First-principles data

| Crystal | Symmetry | System | Functional | Remark | Result |
|---|---|---|---|---|---|
| platinum (Pt) | Fm-3m | substitutional Ti on the Pt site at the 1/2⟨110⟩ 60° dislocation, slip vector 1/2⟨110⟩ on (111), line sense along ⟨110⟩, one defect per 8.3 Å of dislocation length | DFT (PBEsol) | - | distance from Ti to its nearest atom (at the core) 2.67 Å; Löwdin charge of Ti (at the core) 0.35 e; distance of its best site from the core's centre 5.3 Å; excess Voronoi volume of its best site in the clean core -1.1 % |
| GaN(0001), with three F for every four top Ga atoms | - | reaction Ga* + F* + Al(CH3)3(g) → Ga(CH3)* + AlF(CH3)2(g) at a top Ga atom (originally bonded to 3 N and 3 F), 1.40 nm² cell | r²SCAN+rVV10 | not checked against measurements; the polar slab has an unscreened field | reaction energy of the ligand's uptake -1.15 eV |
| uncharged aqueous species [Cu(C6H4O2)(H2O)2] | - | distorted tetrahedral, doublet, ligand bound by 2 phenolic O; ligand, in any protonation state: catecholate | B3LYP-D4/C-PCM with no outer waters | a ligand is largely a radical, so the oxidation state is only formal | O-H bond length of the most positive H 0.971 Å; zero-point energy 349.4 kJ/mol; coordination number of Cu 4 |
| pristine TiN(100) | - | ordered monolayer of the alkyne C10H18 (R-C≡CH → RCC* + ½ H2, R = octyl) | rev-vdW-DF2 | this kind of calculation missed its lab check | packing density with the lowest energy per molecule (out of 3.2, 3.74 and 4.48) 4.48 molecules/nm² |
| isolated Al atom on a suspended pristine 1T-TiS2 monolayer | - | - | HSE06+rVV10 on r²SCAN+rVV10 geometries | the same calculation in r2SCAN+rVV10 missed its lab check | binding energy (at its deepest site, against the free atom, positive if bound) 3.33 eV; energy relative to the free atom (at the transition state for passing through) -1.30 eV |
| free pair of neutral hydrogen and sodium atoms | - | lowest state found, E(AB) − E(A) − E(B) | scalar-relativistic CCSD(T) | not checked against measurements | interaction energy (1.2 Å apart) 0.754 eV; interaction energy (1.3 Å apart) -0.233 eV; interaction energy (1.4 Å apart) -0.923 eV |
| unsupported 6-cation-layer Hf0.5Zr0.5O2 (100) slab cleaved from the monoclinic P21/c phase | - | alternate-plane Hf/Zr ordering, 2×1 lateral supercell, bare surfaces | r²SCAN+rVV10 | not checked against measurements | surface stress along the cell's 10.42 Å edge (positive if tensile) 0.75 N/m; surface stress perpendicular to the cell's 10.42 Å edge (positive if tensile) -0.53 N/m; magnitude of the shear surface stress along the cell's 10.42 Å edge 0.00 N/m |
| interstitial oxygen at an asymmetric 64° grain boundary in hexagonal close-packed ruthenium, boundary planes (8 -9 1 12)/(3 2 -5 -18) | - | ML-potential energy ranking 3 of 159 (1 = lowest energy), solute loading 0.8 atoms per nm² | PBEsol + Landauer transport | the same calculation in r2SCAN missed its lab check on pure metals' clean boundaries | specific resistance added to the clean boundary's 0.010 fΩ m²; specific resistance 0.701 fΩ m²; mean electron reflection probability (incident from the (8 -9 1 12) grain) 53.7 %; mean electron reflection probability (incident from the (3 2 -5 -18) grain) 55.6 %; Landauer conductance per area 0.7790 ×10¹⁵ S/m² |
| gas-phase silylation SiH(N(CH3)2)3 + SiH4 → CH3N(CH3)SiH(SiH3)N(CH3)CH3 + HN(CH3)2 | - | - | ωB97M-V//ωB97X-D3(BJ) | not checked against measurements | reaction enthalpy at 298 K 89.5 kJ/mol; Gibbs energy of reaction at 100 °C and 1 bar 70.9 kJ/mol; Gibbs energy of reaction at 200 °C and 1 bar 65.8 kJ/mol; Gibbs energy of reaction at 300 °C and 1 bar 60.8 kJ/mol; Gibbs energy of reaction at 400 °C and 1 bar 55.7 kJ/mol |
| non-crystalline In-Zn oxide of metal composition In:Zn = 1:5 | - | Zn atom (bonded to 5 O at 1.96 to 2.20 Å), defect-free, melt-quenched sample 2 | r²SCAN with semicore states | such values missed their lab check; a learned potential made the glass | quadrupole coupling C_Q of ⁶⁷Zn 17.8 MHz |
| Hf-substituted rutile TiO2 (1 Hf_Ti per 8-f.u. cell) | - | (110) film clamped to the lattice of IrO2, space group Imm2 | DFT (PBEsol) | not checked against measurements; functionals give different space groups; for one orientation of the dopants | lowest zone-center optical phonon (24-atom cell, no LO-TO splitting) 22 cm-1; highest zone-center optical phonon (24-atom cell, no LO-TO splitting) 872 cm-1 |
| non-crystalline Ga-Zn oxide of metal composition Ga:Zn = 2:1 | - | H atom (neighbours Ga at 1.63 Å (which has 3 O), Ga at 1.84 Å (3 O); nearest O at 2.65 and 2.76 Å) at an O vacancy holding one H (charge 0; as H on metal; the missing O was bonded to 3 Ga; nearest metals Ga at 1.6 Å, Ga at 1.9 Å, Ga at 2.1 Å, Ga at 3.6 Å and Ga at 3.6 Å) | LAK on r²SCAN geometries | not checked against measurements; a learned potential made the glass; this form is never the stable one in HSE06 | isotropic ¹H hyperfine coupling 116 MHz; principal ¹H hyperfine value (smallest in size) 106 MHz; principal ¹H hyperfine value (middle in size) 109 MHz; principal ¹H hyperfine value (largest in size) 134 MHz |